DFT results

Compound, Case, Theory, Remark, Result
metathesis reaction InF3 + SiH2Cl2 → InClF2 + SiH2ClF in the gas phase, -, ωB97X-D3(BJ), -, length of the newly formed In–Cl bond in the first product 2.27 Å; Mayer bond order of the new In-Cl bond in the first product 1.09; net atomic charge of In in the first product by Hirshfeld partitioning 0.87 e; length of the newly formed Si–F bond in the second product 1.59 Å; BO_Mayer(Si–F) of the new bond in product 2 1.11; Hirshfeld charge on Si in the second product 0.44 e
gaseous InCl(NH2)2⁻, "doublet, anion of: diamidochloroindium", ωB97X-D3(BJ), -, In–Cl distance 2.507 Å; In–N interatomic distance (central atom to ligand) 2.121 Å; minimum Cl-In-N angle 101 degrees; largest ∠Cl–In–N 108 degrees; bond angle ∠(N–In–N) 107 degrees
gaseous InCl2(NSi2H6)⁺, "doublet, cation of: dichloro(disilylamido)indium", ωB97X-D3(BJ), the ion is at best metastable, In–Cl interatomic distance (central atom to ligand) 2.247 Å; In–N distance 2.161 Å; bond angle ∠(Cl–In–Cl) 143 degrees; bond angle ∠(Cl–In–N) 109 degrees
the gas-phase ligand exchange InCl3 + Al(C2H5)3 → In(C2H5)Cl2 + Al(C2H5)2Cl, -, ωB97X-D3(BJ), -, reacting In-Cl bond length in reactant 1 2.28 Å; In–Cl Mayer bond order in the first reactant (reacting bond) 1.06; q_Hirshfeld(In) in the first reactant 0.67 e; length of the reacting Al–C bond in the second reactant 1.96 Å; Mayer bond order in reactant 2 of the Al–C bond involved in the reaction 1.03; Al Hirshfeld charge (reactant 2) 0.57 e